First-principles data

1. BaPbTe₂ in R3̄m: hybrid DFT (HSE06) calculated bandgap energy 2.23 eV